Simulation summary

bare m-HfO$_{2}$($\bar{1}$11) surface, Ta atom (in C8H24N4Ta; bonded to 4 N, and to 2 O of the surface) of the adsorbed product of the step Ta(NMe2)5 → Ta(NMe2)4* + NMe2*, coverage 0.76 per nm² / r²SCAN on r²SCAN+rVV10 geometries (remark: the product may have lower forms) / Bader charge of Ta (ground state) 2.70 e
cubic Mo3 Si1 (Pm$\bar{3}$n), tantalum diffusing by the vacancy mechanism, on Mo's site, paired with a vacancy of Mo / r2SCAN / Bader charge of Ta (in the lowest state) 0.97 e / magnetic moment of Ta (in the lowest state) 0 μB / relaxation volume (in the lowest state) -3.9 Å³ / shortest Ta-Mo distance (in the lowest state) 2.59 Å / shortest Ta-Si distance (in the lowest state) 2.66 Å
bare θ-TaN(0001), ending in Ta, surface Ta atom (bonded to 3 N, and to O of the adsorbate; level with the adsorbate-free surface's top heavy atom; one of 3 alike) beside reacted iPrOH (split into C3H7O (on Ta) and H (on Ta)), coverage 1.12 per nm² / r²SCAN on r²SCAN+rVV10 geometries (remark: the surface is metastable, as it has a lower form; other products may be lower) / Bader charge of Ta (ground state) 1.02 e / Bader charge of Ta (with the core hole, counting its charge) 0.40 e
pristine tantalum (110) substrate, surface Ta atom (bonded to 10 Ta, and to As of the adsorbate; level with the adsorbate-free surface's top heavy atom) beside reacted AsH3 (split into As (on Ta) and 3 × H (on Ta)), coverage 0.81 per nm² / r²SCAN on r²SCAN+rVV10 geometries (remark: other products may be lower) / Bader charge of Ta (ground state) 0.14 e / Bader charge of Ta (with the core hole, counting its charge) -0.60 e